Simulation summary

compound	symmetry	case	theory	remark	result	experiment
1T-GeS2	P-3m1	-	r2SCAN+D4	-	calculated band gap 0.97 eV	GeS2 (amorphous): optical gap 3.15 eV
CaBe2Al2N4	P4/m	-	r²SCAN	-	electronic permittivity by r2SCAN 4.78	-
Ac6PtI10(001) surface	P-1	-	r²SCAN	on (001), next to Ac	barrier to splitting gaseous H2 in r2SCAN 0.32 eV; barrier to splitting adsorbed H2 in r2SCAN 0.37 eV; transition-state energy for splitting H2 in r2SCAN 0.32 eV	-
TaWB2	C2/m	-	PBEsol	-	density 15.06 g/cm³; energy above competing phases 8 meV/atom; states at Fermi level 0.37 per eV per atom	-
BaIr2O6	P6_3/mcm	-	r²SCAN	-	magnetic moment 0.00 μB per atom	-
Sc2Co3Ga	R-3m	(0001) surface	RPBE	on (0001), next to Co and Sc	barrier to splitting adsorbed N2 in RPBE 0.53 eV; energy of N2's fragments side by side in RPBE -1.94 eV	-
Ni4Ga2Ge5	R-3m	-	PBEsol	-	magnetic moment 0.00 μB per atom	-
As7Cl3	P-3	-	r2SCAN+rVV10	-	bulk modulus 20 GPa	-
SnVO4	Cmmm	(201) surface	r2SCAN+rVV10	-	surface energy 0.99 J/m²	-
Y2Au	Pnma	-	r²SCAN	-	magnetic moment 0.00 μB per atom	-
CaMgW2N4	P-3m1	-	r2SCAN+rVV10	-	calculated band gap 0.75 eV	-
K3Er2(PO4)3	C2/c	H_i defect	derived from HSE06, and from the study of a defect (r2SCAN, against HSE06's band edges)	4f levels left out	formation energy of H⁺ at hydrogen's donor level 2.17 eV	-